Simulation summary

In2SeS (P-3m1), sheet, 2 layers | PBE+D3(BJ) | cleavage energy Ecl: 0.3 J/m^2